First-principles data

Q: What does PBE0-D3(BJ) on r2SCAN+rVV10 geometries give for one Cl2 molecule in amorphous SiOCN with 11 at.% H (Si<sub>40</sub>O<sub>40</sub>N<sub>18</sub>C<sub>10</sub>H<sub>14</sub> model) (deepest energy well in a single cell, centered 3.14 Å from the closest atom of the undisturbed matrix, with a closest contact of 2.52 Å between Cl and N) (remark: not checked against measurements; the glass is a bond-switching model; for the intact gas, which may also react with the glass)?
A: The energy of solution from the gas phase (negative if energetically favourable) is -0.58 eV.

Task: estimate the PBEsol on r2SCAN geometries result for Co on Al's site in RuAl (Pm-3m) (remark: not checked against measurements).
Answer: E<sub>sol</sub>(Co), μ_Co = E<sub>bulk</sub>(Co), μ_Al = E<sub>bulk</sub>(Al) 2.02 eV

Q: What does rev-vdW-DF2 on r2SCAN+rVV10 geometries give for one Ne atom in organosilicate glass (SiCOH) with CH2 as a quarter of its bridges (modelled as Si32C16O48H32) (at one cell's lowest site, centred 2.56 Å from the nearest atom of the undisturbed glass, closest contact Ne to H 2.60 Å) (remark: not checked against measurements; the glass is a bond-switching model)?
A: The energy of solution from the gas phase (negative if energetically favourable) is -0.08 eV.

Q: What does PBEsol on r2SCAN geometries give for Cu on Zr's site in ZrB2 (P6/mmm) (rich limits set by the pure elements or spontaneous vacancies, ignoring other compounds) (remark: not checked against measurements; may not be converged with the cell's size)?
A: The defect formation energy of dissolved Cu, Zr-rich chemical potentials, bulk Cu reference is 5.08 eV and the defect formation energy of dissolved Cu, B-rich chemical potentials, bulk Cu reference is 1.83 eV.

Task: estimate the PBEsol on r2SCAN geometries result for Ni replacing N (Ni<sub>N</sub>) in Ta<sub>4</sub>N<sub>3</sub> (I4/mmm, no. 139) (chemically ordered alloy, energetically preferred inequivalent site) (remark: not checked against measurements).
Answer: solution energy of Ni relative to bulk Ni and N<sub>2</sub> 4.95 eV

Q: What does r2SCAN+rVV10 on r2SCAN geometries give for a single Ca interstitial in amorphous sp² BN (net charge 0, mean of per-cell minimum-energy sites) (remark: not checked against measurements; the glass is a bond-switching model; the guest binds to a flaw of the glass in some cells; the glass settled further in some cells)?
A: The heat of solution relative to bulk Ca is -2.63 eV and the solution energy (atomic Ca reference) is -4.87 eV.

Q: What does r2SCAN+rVV10 on rescaled r2SCAN geometries give for a C interstitial defect (C<sub>i</sub>) in cobalt monosilicide (P2<sub>1</sub>3, no. 198) (most stable site, C taken from diamond) (remark: not checked against measurements)?
A: The solution energy without ZPE correction is 4.46 eV.

Task: estimate the PBE0-D3(BJ) on r2SCAN+rVV10 geometries result for one Ne atom in amorphous HfO<sub>2</sub> network (deepest energy well in a single cell, centered 1.71 Å from the closest atom of the undisturbed matrix, with a closest contact of 2.43 Å between Ne and O) (remark: not checked against measurements; a learned potential made the glass; bonds of the glass change).
Answer: energy of solution from the gas phase (negative if energetically favourable) 1.15 eV

Q: What does HSE06 on r2SCAN geometries give for Ru interstitial in hydrogenated amorphous silicon nitride (a-SiN:H, 20 at.% H) (q = +2, E<sub>F</sub> = E<sub>g</sub>/2 above the VBM, average of the lowest-energy sites of all cells) (remark: not checked against measurements; the glass is a bond-switching model; the glass settled further in some cells)?
A: The solution energy (atomic Ru reference) is -1.93 eV.

Task: estimate the PBEsol on rescaled r2SCAN geometries result for N trapped at a vacancy of Ti in TiAl3 (I4/mmm) (N next to 4 Al and 1 Ti, including the vacancy's formation, N taken from N2 gas, removed Ti referred to the pure element) (remark: not checked against measurements).
Answer: solution energy without ZPE correction 1.50 eV and solution energy E<sub>sol</sub> with r²SCAN ZPE 1.51 eV

Task: estimate the PBEsol on r2SCAN geometries result for Ru replacing Ni (Ru<sub>Ni</sub>) in nickel monoaluminide (Pm-3m, no. 221) (rich conditions defined by equilibrium with the elemental solids or by vacancy formation energies falling to zero, other intermetallic or compound phases disregarded) (remark: not checked against measurements).
Answer: defect formation energy of dissolved Ru, Ni-rich chemical potentials, bulk Ru reference 0.12 eV and defect formation energy of dissolved Ru, Al-rich chemical potentials, bulk Ru reference -1.00 eV

Q: What does RPBE on r2SCAN geometries give for Cu replacing Mo (Cu<sub>Mo</sub>) in molybdenum disilicide (I4/mmm, no. 139) (rich conditions defined by equilibrium with the elemental solids or by vacancy formation energies falling to zero, other intermetallic or compound phases disregarded) (remark: not checked against measurements; may not be converged with the cell's size)?
A: The defect formation energy of dissolved Cu, Mo-rich chemical potentials, bulk Cu reference is 3.09 eV and the defect formation energy of dissolved Cu, Si-rich chemical potentials, bulk Cu reference is 1.71 eV.

Task: estimate the PBEsol on rescaled r2SCAN geometries result for one P atom captured by the Al monovacancy in titanium aluminide (P4/mmm, no. 123) (P coordination: 8 Ti + 4 Al, incl. E<sub>f</sub> of the Al vacancy, μ_P from P2(g), μ_Al from elemental Al) (remark: not checked against measurements; run without spin, though r2SCAN would give the crystal moments).
Answer: solution energy without ZPE correction -1.86 eV and solution energy E<sub>sol</sub> with r²SCAN ZPE -1.85 eV

Task: estimate the PBE0-D3(BJ) on r2SCAN+rVV10 geometries result for one H2 molecule in amorphous AlN (at one cell's lowest site, centred 1.98 Å from the nearest atom of the undisturbed glass, closest contact H to Al 1.95 Å) (remark: not checked against measurements; a learned potential made the glass; for the intact gas, which may also react with the glass).
Answer: energy of solution from the gas phase (negative if energetically favourable) 0.49 eV

Q: What does DFT (r2SCAN) give for Co replacing Al (Co<sub>Al</sub>) in AlTi<sub>2</sub>C (P6<sub>3</sub>/mmc, no. 194) (remark: not checked against measurements)?
A: The E<sub>sol</sub>(Co), μ_Co = E<sub>bulk</sub>(Co), μ_Al = E<sub>bulk</sub>(Al) is 1.88 eV.

Q: What does PBEsol on r2SCAN geometries give for an extra Ir atom in amorphous Si3N4 (charge +1, Fermi level at mid-gap, mean over cells' lowest sites) (remark: not checked against measurements; a learned potential made the glass; the guest binds to a flaw of the glass in some cells; this method may prefer other sites)?
A: The heat of solution relative to bulk Ir is 2.70 eV and the solution energy (atomic Ir reference) is -5.67 eV.

Task: estimate the HSE06 on r2SCAN geometries result for an extra Cu atom in porous organosilicate glass (SiCOH) with two methyl groups to three Si (charge 0, mean over cells' lowest sites) (remark: not checked against measurements; the glass is a bond-switching model).
Answer: solution energy (atomic Cu reference) 0.00 eV

Q: What does PBE0-D3(BJ) on r2SCAN+rVV10 geometries give for one triplet O2 molecule in amorphous Si2N2O (at one cell's lowest site, centred 3.23 Å from the nearest atom of the undisturbed glass, closest contact O to O 3.07 Å) (remark: not checked against measurements; a learned potential made the glass; the search can miss sites where the gas takes an electron or reacts)?
A: The energy of solution from the gas phase (negative if energetically favourable) is -0.26 eV.

Task: estimate the PBEsol on r2SCAN geometries result for Co on Si's site in Ti5Si3 (P63/mcm) (remark: not checked against measurements).
Answer: E<sub>sol</sub>(Co), μ_Co = E<sub>bulk</sub>(Co), μ_Si = E<sub>bulk</sub>(Si) 2.04 eV

Task: estimate the r2SCAN+rVV10 on r2SCAN geometries result for cobalt interstitial in amorphous HfO<sub>2</sub> (q = +1, E<sub>F</sub> = E<sub>g</sub>/2 above the VBM, average of the lowest-energy sites of all cells) (remark: not checked against measurements; a learned potential made the glass).
Answer: heat of solution relative to bulk Co 0.92 eV and solution energy (atomic Co reference) -3.97 eV

Q: What does DFT (r2SCAN) give for potassium interstitial in amorphous Ru<sub>50</sub>Ta<sub>50</sub> (inserted into the largest voids, then relaxed, average over sites) (remark: not checked against measurements; a learned potential made the glass)?
A: The heat of solution relative to bulk K is 5.43 eV and the formation energy of the saddle-point configuration of the lowest-barrier hop, with μ_K = E(bulk K) is 6.72 eV.

Task: estimate the PBEsol on r2SCAN geometries result for an extra Ga atom in borosilicate glass with four B to 15 Si (q = +3, E<sub>F</sub> = E<sub>g</sub>/2 above the VBM, average of the lowest-energy sites of all cells) (remark: not checked against measurements; the glass is a bond-switching model).
Answer: heat of solution relative to bulk Ga 7.38 eV and solution energy (atomic Ga reference) 4.32 eV

Task: estimate the RPBE on rescaled r2SCAN geometries result for a F interstitial defect (F<sub>i</sub>) in ruthenium (P6<sub>3</sub>/mmc, no. 194) (most stable position, F coordination: 4 Ru, F source: F<sub>2</sub>(g)) (remark: not checked against measurements).
Answer: solution energy without ZPE correction 3.61 eV and solution energy E<sub>sol</sub> with r²SCAN ZPE 3.68 eV

Task: estimate the r2SCAN on r2SCAN+rVV10 geometries result for one H2 molecule in amorphous HfSiO<sub>4</sub> network (deepest energy well in a single cell, centered 2.63 Å from the closest atom of the undisturbed matrix, with a closest contact of 2.26 Å between H and O) (remark: not checked against measurements; a learned potential made the glass).
Answer: energy of solution from the gas phase (negative if energetically favourable) -0.06 eV

Task: estimate the optB86b-vdW on r2SCAN geometries result for Ru on N's site in TiN (Fm-3m) (rich limits set by the pure elements or spontaneous vacancies, ignoring other compounds) (remark: not checked against measurements).
Answer: defect formation energy of dissolved Ru, Ti-rich chemical potentials, bulk Ru reference 5.27 eV and defect formation energy of dissolved Ru, N-rich chemical potentials, bulk Ru reference 7.78 eV

Q: What does r2SCAN on r2SCAN+rVV10 geometries give for one Xe atom in organosilicate glass (SiCOH) with one methyl group to each Si (modelled as Si22C22O33H66) (at one cell's lowest site, centred 2.66 Å from the nearest atom of the undisturbed glass, closest contact Xe to H 2.84 Å) (remark: not checked against measurements; the glass is a bond-switching model)?
A: The energy of solution from the gas phase (negative if energetically favourable) is 0.18 eV.

Task: estimate the PBEsol on r2SCAN geometries result for rhodium interstitial in amorphous TiB<sub>2</sub> (inserted into the largest voids, then relaxed, average over sites) (remark: not checked against measurements; a learned potential made the glass; the glass settled further at some sites).
Answer: heat of solution relative to bulk Rh -1.24 eV

Q: What does rev-vdW-DF2 on r2SCAN+rVV10 geometries give for one CH4 molecule in carbon-doped oxide (SiCOH) with two CH3 for every three Si (amorphous Si<sub>27</sub>C<sub>18</sub>O<sub>45</sub>H<sub>54</sub> model) (most favorable site in one cell, center to nearest glass atom 3.05 Å before insertion, shortest contact after insertion 2.53 Å for H–H) (remark: not checked against measurements; the glass is a bond-switching model)?
A: The energy of solution from the gas phase (negative if energetically favourable) is -0.25 eV.

Q: What does RPBE on r2SCAN geometries give for indium interstitial in amorphous TiN (inserted into the largest voids, then relaxed, average over sites) (remark: not checked against measurements; a learned potential made the glass; the glass settled further at some sites)?
A: The heat of solution relative to bulk In is 1.58 eV.

Task: estimate the r2SCAN+rVV10 on r2SCAN geometries result for an extra Mo atom in amorphous La2O3 (charge +6, Fermi level at mid-gap, mean over cells' lowest sites) (remark: not checked against measurements; a learned potential made the glass; the glass settled further in some cells).
Answer: heat of solution relative to bulk Mo -0.05 eV and solution energy (atomic Mo reference) -6.03 eV

Q: What does RPBE on r2SCAN geometries give for Cu replacing Ta (Cu<sub>Ta</sub>) in TaTiN<sub>2</sub> (I4<sub>1</sub>/amd, no. 141) (alloy with an ordered atomic arrangement) (remark: not checked against measurements)?
A: The E<sub>sol</sub>(Cu), μ_Cu = E<sub>bulk</sub>(Cu), μ_Ta = E<sub>bulk</sub>(Ta) is 2.28 eV.

Task: estimate the PBE0-D3(BJ) on r2SCAN+rVV10 geometries result for one NH3 molecule in amorphous Si<sub>4</sub>O<sub>5</sub>N<sub>2</sub> network (deepest energy well in a single cell, centered 2.17 Å from the closest atom of the undisturbed matrix, with a closest contact of 1.98 Å between N and Si) (remark: not checked against measurements; a learned potential made the glass).
Answer: energy of solution from the gas phase (negative if energetically favourable) -1.03 eV